Computed values

trigonal TmZr₂Pt₂AgSn₃ (P3m1, no. 156), carriers: holes
functional: a thermal average over PBEsol's bands (fitted to HSE06's)
hole conductivity effective mass (HSE06 bands): 0.594 mₑ

orthorhombic Rb₂Sn₂O₃ (Pmmn, no. 59)
functional: a thermal average over PBEsol's bands (fitted to HSE06's)
hole conductivity effective mass (HSE06 bands): 0.311 mₑ

trigonal TmAgTe₂ (P3̄m1, no. 164)
functional: a thermal average over PBEsol's bands (fitted to HSE06's)
hole conductivity effective mass (HSE06 bands): 0.315 mₑ

orthorhombic Bi₂O₂S (Pnnm, no. 58), carriers: holes
functional: a thermal average over PBEsol's bands (fitted to HSE06's, with spin-orbit coupling)
hole conductivity effective mass (HSE06 bands): 0.960 mₑ

Ge3Ir2S3 (R-3), carriers: holes
functional: a thermal average over PBEsol's bands (fitted to HSE06's)
hole conductivity effective mass (HSE06 bands): 0.185 mₑ

trigonal WBSe₃ (P3̄m1, no. 164), carriers: holes
functional: a thermal average over PBEsol's bands (fitted to HSE06's, with spin-orbit coupling)
hole conductivity effective mass (HSE06 bands): 0.653 mₑ

orthorhombic ScSbTe₃ (Pnma, no. 62)
functional: a thermal average over PBEsol's bands (fitted to HSE06's, with spin-orbit coupling)
hole conductivity effective mass (HSE06 bands): 0.651 mₑ

half-Heusler ZrNiGe (F4̄3m, no. 216), carriers: holes
functional: a thermal average over PBEsol's bands (fitted to HSE06's, with spin-orbit coupling)
hole conductivity effective mass (HSE06 bands): 0.857 mₑ

chalcopyrite CuBSe₂, carriers: holes
functional: a thermal average over PBEsol's bands (fitted to HSE06's, with spin-orbit coupling)
hole conductivity effective mass (HSE06 bands): 0.484 mₑ

tetragonal CuAlTe₂ (I4̄2d, no. 122)
functional: a thermal average over PBEsol's bands (fitted to HSE06's, with spin-orbit coupling)
hole conductivity effective mass (HSE06 bands): 0.497 mₑ

hexagonal MoS₂ (P6₃/mmc, no. 194), carriers: holes
functional: a thermal average over PBEsol's bands (fitted to HSE06's)
hole conductivity effective mass (HSE06 bands): 0.649 mₑ

1T-PtS₂
functional: a thermal average over PBEsol's bands (fitted to HSE06's, with spin-orbit coupling)
hole conductivity effective mass (HSE06 bands): 0.621 mₑ